Simulation summary

Within Stillinger-Weber (force field), orthorhombic CdHg$_3$Se$_5$Zn (Imm2, no. 44) (at 2 GPa) (remark: without LO-TO splitting) is found to have a highest optical phonon frequency at Γ of 311 1/cm.